r²SCAN predicts that CaAlGeN3 (Cc, monoclinic) has a cell volume per atom of 12 Å3/atom.